formula  space group  system  theory  result
Cs$_2$BaPbCl$_6$  P4/mmm, tetragonal  -  PBE  theoretical band gap 2.85 eV
MgLu  Pm$\bar{3}$m, cubic  constrained to the MgY lattice  PBEsol  density of states within about 0.2 eV of the Fermi level 1.112 states/eV per atom; mean Fermi velocity 3.842 10⁵ m/s
ordered Ta$_{0.5}$Nb$_{0.5}$P  P$\bar{6}$m2, hexagonal  pressurized to 3 GPa  r2SCAN+rVV10  volume 15.9 Å³/atom
Re2S3Se  No. 156  -  optB88-vdW  elastic constant C33 62.84 GPa; elastic constant C44 15.69 GPa; Poisson's ratio (Hill average) 0.343